Q: What does GGA-PBEsol give for monoclinic BeInAlSe₂S₂ (C2, no. 5)?
A: The mean electron mass is 0.22 electron masses.

Q: What does HSE give for cubic LaPdSb (F4̄3m, no. 216)?
A: The mean electron mass is 0.44 electron masses.

Task: estimate the r²SCAN result for orthorhombic Cd₅MgS₄Te₂ (Pmm2, no. 25).
Answer: mean electron mass 0.15 electron masses

Q: What does r²SCAN give for tetragonal KInCl₄ (I4̄, no. 82)?
A: The mean electron mass is 0.66 electron masses.

Q: What does LDA give for InAl4As4Sb (R3m)?
A: The mean electron mass is 0.08 electron masses.

Task: estimate the HLE17 result for trigonal GaSiIO₆ (P312, no. 149).
Answer: mean electron mass 0.55 electron masses

Task: estimate the r²SCAN result for CsAlSe3 (Cc).
Answer: mean electron mass 1.47 electron masses

Q: What does LDA give for hexagonal RbCsIn₂Se₄ (P6̄m2, no. 187)?
A: The mean electron mass is 0.12 electron masses.

Q: What does r2SCAN+D3(BJ)-ATM give for orthorhombic Fr₂AgBiBr₃Cl₃ (Fmm2, no. 42)?
A: The mean electron mass is 0.34 electron masses.

Task: estimate the AM05 result for tetragonal CaSiAs₂ (I4̄2d, no. 122).
Answer: mean electron mass 0.46 electron masses

Q: What does r²SCAN give for In2Al3P4Sb (Cm)?
A: The mean electron mass is 0.34 electron masses.

Task: estimate the r²SCAN result for monoclinic Na₂HOCl (P2₁/m, no. 11).
Answer: mean electron mass 0.44 electron masses

Task: estimate the MS-B86bl result for orthorhombic BaPbZr₂O₆ (Imm2, no. 44).
Answer: mean electron mass 0.62 electron masses

Q: What does r²SCAN give for monoclinic BaSrCdB₂O₆ (Cm, no. 8)?
A: The mean electron mass is 0.46 electron masses.

Q: What does GGA-PBEsol give for In2Al5As7 (R3m)?
A: The mean electron mass is 0.07 electron masses.

Q: What does TM give for Li2BeSnSe4 (I-4) (remark: doubtful)?
A: The mean electron mass is 0.34 electron masses.